First-principles data

When Hf on Ge's site next to Hf on Ge's site in alpha-quartz GeO2 (P3121) (charge +1, spin 1/2, about C1 symmetry, nucleus: Hf with 4 O at 1.91 to 2.09 Å, part of the defect, 2.09 Å from the atom with the most spin) is calculated with DD-PBE0 on HSE06 geometries (remark: a lower, rearranged state exists; the isotropic part lacks core polarization), the ¹⁷⁷Hf isotropic hyperfine parameter a$_{iso}$ is -26.4 MHz and the ¹⁷⁷Hf anisotropic hyperfine parameter b (A∥ = a + 2b) is 3.88 MHz.
When W replacing Hf complexed with a Hf vacancy (W$_{\mathrm{Hf}}$–V$_{\mathrm{Hf}}$) in monoclinic HfO$_2$ (#14) (charge -1, spin 1/2, about C1 symmetry, nucleus: Hf with 7 O at 2.04 to 2.26 Å, 4.28 Å from the atom with the most spin) is calculated with DD-PBE0 on HSE06 geometries (remark: this charge is never the stable one; the isotropic part lacks core polarization), the ¹⁷⁷Hf isotropic hyperfine parameter a$_{iso}$ is 1.81 MHz and the ¹⁷⁷Hf anisotropic hyperfine parameter b (A∥ = a + 2b) is 0.40 MHz.